Computed values

* Zn$_2$Mg$_6$Ba in P4/mmm: r²SCAN, from the optical spectrum Drude plasma frequency 5.59 eV
* InTa$_2$Ti$_2$ in I4/mmm: r²SCAN, from the optical spectrum Drude plasma frequency 4.47 eV
* AlFe$_4$Si$_3$ in P4/mmm: r²SCAN, from the optical spectrum Drude plasma frequency 4.65 eV
* Zr$_5$Ge$_3$ in P6$_3$/mcm: r²SCAN, from the optical spectrum Drude plasma frequency 2.80 eV